Simulation summary

TlHf2C MAX phase
functional: DFT-r2SCAN
square root of the c-axis mean-square displacement (MSD) of Hf at 298 K: 0.055 Å
u_rms of Hf perpendicular to c at 298 K: 0.056 Å
square root of the c-axis mean-square displacement (MSD) of Tl at 298 K: 0.065 Å
u_rms of Tl perpendicular to c at 298 K: 0.090 Å
square root of the c-axis mean-square displacement (MSD) of C at 298 K: 0.070 Å
u_rms of C perpendicular to c at 298 K: 0.062 Å

Tl2TeI6 (space group #14)
functional: r²SCAN+rVV10
I rms displacement from equilibrium along a, ⟨u_a²⟩^(1/2), at 298 K: 0.192 Å
I rms displacement from equilibrium along b, ⟨u_b²⟩^(1/2), at 298 K: 0.190 Å
square root of the c-axis mean-square displacement (MSD) of I at 298 K: 0.183 Å

Ta4Ca5O15 (space group #165)
functional: DFT-r2SCAN
square root of the c-axis mean-square displacement (MSD) of Ca at 298 K: 0.105 Å
u_rms of Ca perpendicular to c at 298 K: 0.077 Å
square root of the c-axis mean-square displacement (MSD) of Ta at 298 K: 0.055 Å
u_rms of Ta perpendicular to c at 298 K: 0.054 Å
square root of the c-axis mean-square displacement (MSD) of O at 298 K: 0.090 Å
u_rms of O perpendicular to c at 298 K: 0.081 Å

CoGeB2O6 (space group #148)
functional: r²SCAN+U
square root of the c-axis mean-square displacement (MSD) of O at 298 K: 0.076 Å
u_rms of O perpendicular to c at 298 K: 0.061 Å

FeSbO4 (space group #65)
functional: r²SCAN+U
Fe rms displacement from equilibrium along a, ⟨u_a²⟩^(1/2), at 298 K: 0.065 Å
Fe rms displacement from equilibrium along b, ⟨u_b²⟩^(1/2), at 298 K: 0.066 Å
square root of the c-axis mean-square displacement (MSD) of Fe at 298 K: 0.056 Å
Sb rms displacement from equilibrium along a, ⟨u_a²⟩^(1/2), at 298 K: 0.051 Å
Sb rms displacement from equilibrium along b, ⟨u_b²⟩^(1/2), at 298 K: 0.059 Å
square root of the c-axis mean-square displacement (MSD) of Sb at 298 K: 0.045 Å

Ti2CsCl7 (space group #13)
functional: r²SCAN+U+rVV10
Cl rms displacement from equilibrium along a, ⟨u_a²⟩^(1/2), at 298 K: 0.146 Å
Cl rms displacement from equilibrium along b, ⟨u_b²⟩^(1/2), at 298 K: 0.131 Å
square root of the c-axis mean-square displacement (MSD) of Cl at 298 K: 0.139 Å

Mn2Sr2BaSi4O14 (space group #5)
functional: r²SCAN+U
O rms displacement from equilibrium along a, ⟨u_a²⟩^(1/2), at 298 K: 0.093 Å
O rms displacement from equilibrium along b, ⟨u_b²⟩^(1/2), at 298 K: 0.088 Å
square root of the c-axis mean-square displacement (MSD) of O at 298 K: 0.083 Å

Rb2Zr(IO3)6 (space group R-3)
functional: DFT-r2SCAN
square root of the c-axis mean-square displacement (MSD) of Rb at 298 K: 0.134 Å
u_rms of Rb perpendicular to c at 298 K: 0.139 Å
square root of the c-axis mean-square displacement (MSD) of Zr at 298 K: 0.098 Å
u_rms of Zr perpendicular to c at 298 K: 0.095 Å
square root of the c-axis mean-square displacement (MSD) of I at 298 K: 0.103 Å
u_rms of I perpendicular to c at 298 K: 0.101 Å

TiTaP3O12 (space group #161)
functional: DFT-r2SCAN
square root of the c-axis mean-square displacement (MSD) of O at 298 K: 0.121 Å
u_rms of O perpendicular to c at 298 K: 0.120 Å

Ag2MgTiS4 (space group I-4)
functional: DFT-r2SCAN
square root of the c-axis mean-square displacement (MSD) of S at 298 K: 0.144 Å
u_rms of S perpendicular to c at 298 K: 0.135 Å

poitevinite (CuSO4·H2O)
functional: DFT-r2SCAN
S rms displacement from equilibrium along a, ⟨u_a²⟩^(1/2), at 298 K: 0.079 Å
S rms displacement from equilibrium along b, ⟨u_b²⟩^(1/2), at 298 K: 0.084 Å
square root of the c-axis mean-square displacement (MSD) of S at 298 K: 0.089 Å
O rms displacement from equilibrium along a, ⟨u_a²⟩^(1/2), at 298 K: 0.105 Å
O rms displacement from equilibrium along b, ⟨u_b²⟩^(1/2), at 298 K: 0.110 Å
square root of the c-axis mean-square displacement (MSD) of O at 298 K: 0.115 Å

Ba3NF3 (space group #11)
functional: DFT-r2SCAN
F rms displacement from equilibrium along a, ⟨u_a²⟩^(1/2), at 298 K: 0.140 Å
F rms displacement from equilibrium along b, ⟨u_b²⟩^(1/2), at 298 K: 0.124 Å
square root of the c-axis mean-square displacement (MSD) of F at 298 K: 0.130 Å